Lu1 Os2 Si2 in I4/mmm, No. 139, lattice parameters set to LaOs2Si2 values / revTPSS / density of states within about 0.2 eV of the Fermi level 0.641 states/eV per atom
Mo4S3Se3Te2 in P3m1, +0.8% biaxial strain in the (0001) plane / PBE+D3(BJ) / volume 20.0 Å³ per atom
SiGe3O8 in C2, +2% uniaxial strain along [010] / GLLB-SC / mean electron mass 0.57 electron masses
Si3Ge5 in P3m1 / SevenNet-l3i5 (machine-learned potential) / energy of formation 0.02 eV per atom
Hf4Zr4C3N5 in Cm / PET-MAD-S 1.6 (machine-learned potential) / energy of formation -1.69 eV per atom
As1 S1 Sb1 Te2 in R3m, No. 160 / PBE+D3(BJ) / calculated band gap 0.33 eV
ordered Zr0.5Ti0.5N in P4/mmm, No. 123 / LDA / density of states within about 0.2 eV of the Fermi level 0.406 states/eV per atom / mean Fermi velocity 7.443 10⁵ m/s
C1 Hf2 N1 in P4/mmm, No. 123 / PET-OMat-S (machine-learned potential) / volume 12.1 Å³ per atom
Ba2 Nb1 O6 Ru1 in P4/mmm, No. 123, P = 1.5 GPa / optB88-vdW / density of states within about 0.2 eV of the Fermi level 0.309 states/eV per atom / spin polarisation near the Fermi level 4.83 % / largest spin moment on one atom 0.134 μB
B1 In1 N1 P1 in P3m1, No. 156 / PBE+D3(BJ) / energy of formation 0.38 eV per atom
Mg3ScAg4 in P4/mmm, P4/mmm order with 50% unlike pairs / LDA / volume 17.4 Å³ per atom
zinc-blende SiGe in F-43m, +2.4% biaxial strain in the (110) plane / GW (G₀W₀@PBEsol) / calculated smallest direct gap 1.840 eV
Ge2 Si1 in P3m1, No. 156 / PET-OMat-S (machine-learned potential) / elastic constant C44 43.86 GPa
ordered Zr0.25Ti0.75Si2 in C222, No. 21, +0.5% equibiaxial strain in (001) / RPBE / density of states within about 0.4 eV of the Fermi level 0.361 states/eV per atom
Br2 Mo1 N2 Nb1 in P-6m2, No. 187 / LDA (VWN) / density of states within about 0.2 eV of the Fermi level 0.879 states/eV per atom
Hf1 Si4 Ta1 Ti2 in Pmm2, No. 25, P = 6 GPa / PBE / volume 15.1 Å³ per atom